Simulation summary

According to r²SCAN+rVV10 with HSE06 band edges, a CuCl(110) [F4̄3m]/AlGaN₂(100) [Pmc2₁] [wurtzite (11-20)] heterostructure, lattice match 2 has a valence offset (film less substrate) of 0.957 eV and a conduction offset (film less substrate) of -1.07 eV.

According to r²SCAN+rVV10, V₃B₂(110) [P4/mbm] on an InOF(101) [Fddd] substrate (remark: this method failed a lab check: work of separation) has a work of separation of 3.58 J/m².

At the r²SCAN+rVV10 with HSE06 band edges level, a RbF(100) [Fm3̄m]/Ba₂PdF₆(100) [Cmce] heterostructure shows a valence offset (film less substrate) of -1.69 eV and a conduction offset (film less substrate) of 2.02 eV.

At the r²SCAN+rVV10 with HSE06 band edges level, a CaF₂(110) [Fm3̄m]/BaTiO₃(010) [Amm2] heterostructure shows a valence offset (film less substrate) of -2.81 eV and a conduction offset (film less substrate) of 3.17 eV.

At the r²SCAN+rVV10 level, GeO₂(101) [P4₂/mnm] on a SrWO₄(101) [I4₁/a] substrate shows a work of separation of 0.610 J/m², a shortest distance across of 1.91 Å and an interface dipole of 1.51 eV.

At the r²SCAN+rVV10 level, LiBr(100) [Fm3̄m] on a Ca₂Ga₂O₅(110) [Ima2] substrate shows a work of separation of 0.618 J/m², a shortest distance across of 1.79 Å and an interface dipole of -0.787 eV.

According to DFT-PBEsol, ScTi3V4W4B8C4 in Amm2 has a calculated band gap of 0.00 eV.

According to r²SCAN+rVV10, AlN(101̄0) [P6₃mc] on an InPS₄(100) [I4̄] substrate has a work of separation of 0.866 J/m², a shortest distance across of 1.73 Å and an interface dipole of -1.30 eV.

According to r²SCAN+rVV10, Pbam Ru5Si3(110) on Fd-3m Ge(110) (remark: this method failed a lab check: work of separation) has a work of separation of 3.28 J/m².

At the r²SCAN+rVV10 with HSE06 band edges level, a MoS₂(0001) [P6₃/mmc]/LaAlO₃(0001) [R3̄c] heterostructure shows a valence offset (film less substrate) of 1.55 eV and a conduction offset (film less substrate) of -2.25 eV.

According to r²SCAN+rVV10 with HSE06 band edges, a Mg₂Ge(110) [Fm3̄m]/ZrO₂(100) [P4₂/nmc] heterostructure has a valence offset (film less substrate) of 4.67 eV and a conduction offset (film less substrate) of -0.597 eV.

According to HSE06+SOC, an Al₀.₆₂₅Ga₀.₃₇₅N/Al₀.₁₈₇₅Ga₀.₈₁₂₅N heterostructure, pseudomorphic on Al₀.₆₂₅Ga₀.₃₇₅N(0001) has an electron barrier from the first layer into the second of -0.538 eV, a calculated first layer's gap of 4.61 eV and a calculated second layer's gap of 3.66 eV.